With r2SCAN, we obtain for Ru diffusing by the vacancy mechanism in dinickel silicide (Ni$_2$Si) (space group Pnma) (on Ni's site, paired with a vacancy of Ni, axes b < a < c, rich limits set by the pure elements or spontaneous vacancies, ignoring other compounds) (remark: this method missed its lab check; diffusion in real samples may be far faster) an activation energy for diffusion including vacancy formation in the nickel-rich limit of 2.51 eV and an activation energy for diffusion including vacancy formation in the silicon-rich limit of 1.72 eV.
With r2SCAN, we obtain for Bi diffusing by the vacancy mechanism in titanium disilicide (TiSi$_2$) (space group Fddd) (on Si's site, paired with a vacancy of Si, axes a < b < c, rich limits set by the pure elements or spontaneous vacancies, ignoring other compounds) (remark: this method missed its lab check; diffusion in real samples may be far faster) an activation energy for diffusion including vacancy formation in the titanium-rich limit of 2.11 eV and an activation energy for diffusion including vacancy formation in the silicon-rich limit of 2.91 eV.